formula & system & theory & remark & result \\
\hline
a-Al$_2$O$_3$ with a surface OH coverage of 7.2 per nm² & reaction C6H15Si* + H2 → C6H16Si + H* at a full inhibitor layer of butyl(dimethylamino)dimethylsilane (bound by SiMe2(nBu)(NMe2) + H* → SiC6H15* + C2H7N; 2.7 per nm²), surface cell area 1.11 nm², p = 10 Pa & transition-state theory on optB88-vdW//r2SCAN+rVV10 & r2SCAN+rVV10 missed its lab check on layers' densities and losses; one patch of a glass that a learned potential made; the slab has a lower form; with estimated vibrations & log10 of the rate constant of the reaction from the adsorbed state in s⁻¹ (250 °C) -11.0 \\
a-HfO$_2$ with a surface OH coverage of 6.7 per nm² & reaction O-H* + HfCl4 → O-HfCl3* + HCl at a full inhibitor layer of benzoic acid (bound by PhCOOH + OH* → C7H5O2* + H2O; 5.0 per nm²), surface cell area 1.19 nm², p = 10 Pa & transition-state theory on rev-vdW-DF2//r2SCAN+rVV10 & not checked against measurements; from a constrained structure, not a true saddle; one patch of a glass that a learned potential made; with estimated vibrations & log10 of the rate constant of the reaction from the adsorbed state in s⁻¹ (250 °C) -28.6 \\
a-InGaZnO$_4$ with a surface OH coverage of 6.9 per nm² & reaction O-H* + RuO4 → O-RuO3(OH)*, surface cell area 1.16 nm², p = 10 Pa & transition-state theory on optB88-vdW//r2SCAN+rVV10 & r2SCAN+rVV10 missed its lab check on sticking probabilities; its electronic state is in doubt; one patch of a glass that a learned potential made; the slab has a lower form; with estimated vibrations & log10 of the rate constant of the reaction from the adsorbed state in s⁻¹ (250 °C) 2.4 \\
Ru (0001), bare & reaction CoCp2 → Co(C5H5)* + C5H5* (CoCp2 = bis(cyclopentadienyl)cobalt) at a full inhibitor layer of acetic acid (bound by AcOH → C2H3O2* + ½ H2; 7.6 per nm²), surface cell area 1.57 nm², p = 10 Pa & transition-state theory on rev-vdW-DF2//r2SCAN+rVV10 & not checked against measurements; an inhibitor lifts off the surface, over an unknown barrier; from a constrained structure, not a true saddle; includes a rearrangement of the surface; the inhibitors move aside, over an unknown barrier; with estimated vibrations & log10 of the rate constant of the reaction from the adsorbed state in s⁻¹ (250 °C) -34.5 \\
amorphous MoO$_3$ slab with a surface OH density of 4.1 per nm², modeling the native oxide on molybdenum & reaction Ru(EtCp)(NC4H4) → C11H12NRu* + H* (by C-H scission; Ru(EtCp)(NC4H4) = (ethylcyclopentadienyl)(pyrrolyl)ruthenium), surface cell area 1.46 nm², p = 10 Pa & transition-state theory on r2SCAN+rVV10 & this method missed its lab check on sticking probabilities; an upper limit; from a constrained structure, not a true saddle; its electronic state is in doubt; one patch of a glass that a learned potential made; with estimated vibrations & log10 of the rate constant of the reaction from the adsorbed state in s⁻¹ (250 °C) -14.3 \\
Si$_{0.5}$Ge$_{0.5}$(100)-(2×1) with the dangling bond of each dimer atom saturated by one Cl & reaction Cl* + Si3H8 → SiH3* + SiH2(SiH3)Cl, surface cell area 1.22 nm², p = 10 Pa & transition-state theory on optB88-vdW//r2SCAN+rVV10 & r2SCAN+rVV10 missed its lab check on sticking probabilities; a lower path may exist; one random arrangement of the alloy; with estimated vibrations & log10 of the rate constant of the reaction from the adsorbed state in s⁻¹ (250 °C) -6.1 \\
bare TiN(100) & reaction Ru(cymene)(chd) → Ru(chd)* + cymene* (Ru(cymene)(chd) = (1,3-cyclohexadiene)(p-cymene)ruthenium) at a full inhibitor layer of acetylacetone (enol) (bound by Hacac → C5H7O2* + ½ H2; 3.4 per nm²), 1.78 nm² cell, gas at 10 Pa & transition-state theory on rev-vdW-DF2//r2SCAN+rVV10 & not checked against measurements; a structure isn't fully relaxed; a surface atom is drawn up, over an unknown barrier; from a constrained structure, not a true saddle; its electronic state is in doubt; the top may be a constrained point on the way into the layer; with estimated vibrations & log10 of the rate constant of the reaction from the adsorbed state in s⁻¹ (250 °C) -60.7 \\
amorphous Si3N4 with 4.3 NH2 and 4.3 NH per nm² & reaction [C9H21NO3Si]H* + Ru(EtCp)2 → [C9H21NO3Si]Ru(EtCp)* + EtCpH (Ru(EtCp)2 = bis(ethylcyclopentadienyl)ruthenium) at a full inhibitor layer of (3-aminopropyl)triethoxysilane (bound by APTES → SiC9H22NO3* + H*; 1.7 per nm²), 1.16 nm² cell, gas at 10 Pa & transition-state theory on rev-vdW-DF2//r2SCAN+rVV10 & not checked against measurements; a spectator ligand has slipped on or left its metal; an unconfirmed saddle; its edge-sharing tetrahedra may be unusually reactive; one patch of a glass that a learned potential made; the reference layer relaxed to a lower form; the slab has a lower form; with estimated vibrations & log10 of the rate constant of the reaction from the adsorbed state in s⁻¹ (250 °C) -20.0 \\
W (110), bare & reaction C2H5S* + H2 → EtSH + H* at a full inhibitor layer of ethanethiol (bound by EtSH → C2H5S* + ½ H2; 6.1 per nm²), surface cell area 1.48 nm², p = 10 Pa & transition-state theory on rev-vdW-DF2//r2SCAN+rVV10 & r2SCAN+rVV10 missed its lab check on layers' densities and losses; a higher saddle may lie on the way; an unconfirmed saddle; the saddle covers only an earlier part of the step & log10 of the rate constant of the reaction from the adsorbed state in s⁻¹ (250 °C) 1.4; log10 of the reaction probability per collision (250 °C) -12.7 \\
molybdenum (110) surface with an ordered (2×1) oxygen adlayer in three-fold hollows at half-monolayer coverage & reaction MoO2Cl2 → MoO2Cl* + Cl* at a full inhibitor layer of aniline (bound by aniline → C6H6N* + ½ H2; 3.9 per nm²), surface cell area 1.82 nm², p = 10 Pa & transition-state theory on rev-vdW-DF2//r2SCAN+rVV10 & not checked against measurements; from a constrained structure, not a true saddle; the inhibitors move aside, over an unknown barrier; the top may be a constrained point on the way into the layer; with estimated vibrations & log10 of the rate constant of the reaction from the adsorbed state in s⁻¹ (400 °C) 5.7 \\
a-Ta$_2$O$_5$ with a surface OH coverage of 4.7 per nm² & reaction O-[C5H13O2Si]* + MoCl5 → O-MoCl4* + [C5H13O2Si]Cl at a full inhibitor layer of trimethoxy(propyl)silane (bound by Si(nPr)(OMe)3 + H* → SiC5H13O2* + CH4O; 1.6 per nm²), less one molecule per cell,, surface cell area 1.27 nm², p = 10 Pa & transition-state theory on optB88-vdW//r2SCAN+rVV10 & not checked against measurements; a higher saddle may lie on the way; from a constrained structure, not a true saddle; one patch of a glass that a learned potential made; the slab has a lower form; with estimated vibrations & log10 of the rate constant of the reaction from the adsorbed state in s⁻¹ (400 °C) -9.8 \\
Cu (111), bare & reaction [C8H17S]* + RuO4 → [C8H17S]ORuO3* at a full inhibitor layer of 1-octanethiol (bound by OctSH → C8H17S* + ½ H2; 6.1 per nm²), surface cell area 1.48 nm², p = 10 Pa & transition-state theory on optB88-vdW//r2SCAN+rVV10 & not checked against measurements; from a constrained structure, not a true saddle; the top may be a constrained point on the way into the layer; with estimated vibrations & log10 of the rate constant of the reaction from the adsorbed state in s⁻¹ (250 °C) -11.5 \\